Computed values

crystal; case; functional; remark; log₁₀ of the equilibrium fractional surface coverage of the undissociated molecule at 250 °C, reactions excluded
methylated a-SiO2 (SiOCH model) with 2.8 Si-CH3 and 1.4 OH per nm²; "RuO4 adsorbed on a full inhibitor layer of butyltrihydroxysilane (bound by Si(nBu)(OH)3 → SiC4H11O3* + H*; 2.8 per nm²), surface cell area 1.45 nm², p = 10 Pa"; transition-state theory on r2SCAN+rVV10; "not checked against measurements; one patch of a glass that a learned potential made; the slab may have a lower form; with estimated vibrations"; -7.2